Q: What does DFT-PBEsol give for the (110) zinc-blende cadmium(II) selenide surface (F-43m) (thickness t = 10.7 Å)?
A: The surface energy per unit area is 0.35 J/m².

Q: What does DFT-r2SCAN give for the (001) surface of Ti3CN2 (Immm) (4.5 Å film) (remark: doubtful: it includes the strain energy of another functional's geometry)?
A: The surface energy per unit area is 3.04 J/m².

Q: What does SevenNet-l3i5 (machine-learned potential) give for a neutral Se vacancy in 1T-TiSe2 (P-3m1) (27-atom cell, Ti-rich) (remark: doubtful: it includes the strain energy of another functional's geometry)?
A: The formation enthalpy is -0.24 eV.

Q: What does DFT-r2SCAN give for cubic Li3In (Fm-3m) (remark: doubtful: it includes the strain energy of another functional's geometry)?
A: The E_f is -0.30 eV per atom.

Task: estimate the DFT-r2SCAN result for monoclinic ordered Nb0.75Ta0.25Al2 (Cm).
Answer: density of electronic states g(E) within roughly 0.4 eV on either side of the Fermi level 0.392 states/eV per atom

Q: What does MS2 give for cubic ordered Cd0.75Zn0.25Se (P-43m) (remark: doubtful: it includes the strain energy of another functional's geometry)?
A: The E_f is -0.58 eV per atom.

Task: estimate the WC result for the (010) surface of TaVH (Cm) (6.4 Å film).
Answer: workfunction 3.27 eV

Task: estimate the WC result for monoclinic Al5GaAs4Sb2 (Cm).
Answer: conduction-band effective mass 0.34 m₀

Task: estimate the DFT-r2SCAN result for monoclinic RuIr (C2/m).
Answer: density of electronic states g(E) within roughly 0.2 eV on either side of the Fermi level 0.860 states/eV per atom and average vF 6.853 10⁵ m/s

Task: estimate the PBE+D3(BJ) result for In2SeS (R3m).
Answer: hole conductivity effective mass (directional harmonic mean) 0.173 m₀

Q: What does r2SCAN+rVV10 give for monoclinic ordered Sn0.5Ge0.5Bi2Te4 (C2/m)?
A: The cell volume per atom is 33.4 A^3/atom.

Task: estimate the DFT (LDA) result for tetragonal ordered Cd0.5Hg0.5Te (P4/mmm).
Answer: theoretical density 8.945 g/cm^3, mean nearest-neighbour (NN) spacing 2.967 Å, Cd–neighbour distance averaged over the 6 closest atoms 2.977 Å and Hg–neighbour distance averaged over the 6 closest atoms 2.977 Å